DFT results

DFT-PBEsol gives MgHg4Te5 (R3m) an elastic constant C44 of 11.37 GPa, a Poisson's ratio (Hill average) of 0.352, a longitudinal speed of sound in a polycrystal of 2.866 km/s, a transverse speed of sound in a polycrystal of 1.368 km/s and an elastic Debye temperature of 141.0 K. PET-OMAD-S (machine-learned potential) gives tetragonal BeZn3S4 (P-4m2, #115) an elastic constant C44 of 52.77 GPa, a Poisson's ratio (Hill average) of 0.289, a longitudinal speed of sound in a polycrystal of 5.850 km/s, a transverse speed of sound in a polycrystal of 3.185 km/s and an elastic Debye temperature of 404.6 K. PET-MAD-S 1.6+D3(BJ) (machine-learned potential) gives hexagonal ScHAt2 (P6_3/mmc, #194) an elastic constant C44 of 9.80 GPa and a Poisson's ratio (Hill average) of 0.254. SevenNet-l3i5 (machine-learned potential) gives rhombohedral ordered Cs1.5Na1.5As (R-3m, #166) an elastic constant C44 of 6.45 GPa, a Poisson's ratio (Hill average) of 0.307, a longitudinal speed of sound in a polycrystal of 2.525 km/s, a transverse speed of sound in a polycrystal of 1.332 km/s and an elastic Debye temperature of 128.1 K. PET-MAD-S 1.6 (machine-learned potential) gives rhombohedral ordered In0.8Ga0.2Sb0.6As0.4 (R3m, #160) an elastic constant C44 of 20.04 GPa, a Poisson's ratio (Hill average) of 0.293, a Vickers hardness (empirical estimate) of 3.511 GPa, a longitudinal speed of sound in a polycrystal of 3.772 km/s, a transverse speed of sound in a polycrystal of 2.040 km/s and an elastic Debye temperature of 215.7 K. SevenNet-l3i5 (machine-learned potential) predicts that tetragonal Ni5GeAs (P4/mmm, #123) has an elastic constant C44 of 76.28 GPa, a Poisson's ratio (Hill average) of 0.355, a longitudinal speed of sound in a polycrystal of 5.228 km/s, a transverse speed of sound in a polycrystal of 2.476 km/s and an elastic Debye temperature of 359.5 K. DFT-r2SCAN gives cubic HfGe (Fm-3m, #225) an elastic constant C44 of 36.27 GPa, a Poisson's ratio (Hill average) of 0.292, a longitudinal speed of sound in a polycrystal of 4.412 km/s, a transverse speed of sound in a polycrystal of 2.393 km/s and an elastic Debye temperature of 294.0 K. PET-OMat-S (machine-learned potential) predicts that tetragonal MgNdPtGe2 (I-4m2, #119) has an elastic constant C44 of 53.17 GPa, a Poisson's ratio (Hill average) of 0.276, a longitudinal speed of sound in a polycrystal of 4.287 km/s, a transverse speed of sound in a polycrystal of 2.383 km/s and an elastic Debye temperature of 292.2 K. DFT-PBEsol gives trigonal In3Al3Sb5As (P3m1, #156) an elastic constant C44 of 19.37 GPa, a Poisson's ratio (Hill average) of 0.294, a Vickers hardness (empirical estimate) of 3.562 GPa, a longitudinal speed of sound in a polycrystal of 4.021 km/s, a transverse speed of sound in a polycrystal of 2.174 km/s and an elastic Debye temperature of 230.6 K. PET-MAD-S 1.6 (machine-learned potential) predicts that tetragonal Sr2TeH2 (I4/mmm, #139) has an elastic constant C44 of 22.04 GPa, a Poisson's ratio (Hill average) of 0.213, a longitudinal speed of sound in a polycrystal of 4.012 km/s, a transverse speed of sound in a polycrystal of 2.423 km/s and an elastic Debye temperature of 282.6 K. DFT-PBEsol gives half-Heusler HfRhAs an elastic constant C44 of 72.98 GPa, a Poisson's ratio (Hill average) of 0.338, a longitudinal speed of sound in a polycrystal of 4.784 km/s, a transverse speed of sound in a polycrystal of 2.369 km/s and an elastic Debye temperature of 300.8 K. PET-OMat-S (machine-learned potential) predicts that MoCo8 (I4/mmm) has an elastic constant C44 of 141.5 GPa, a Poisson's ratio (Hill average) of 0.270, a longitudinal speed of sound in a polycrystal of 5.709 km/s, a transverse speed of sound in a polycrystal of 3.205 km/s and an elastic Debye temperature of 474.5 K.